When NdNiSb (P6_3/mmc) is calculated with r2SCAN+rVV10, the free-carrier plasma frequency along the direction where it is highest is 3.10 eV and the plasma frequency anisotropy (ωp,max − ωp,min) is 1.16 eV.

We ran r2SCAN on Y2CdZn2Si (P3m1) and found that its magnetic moment is 0.0 μ_B/atom.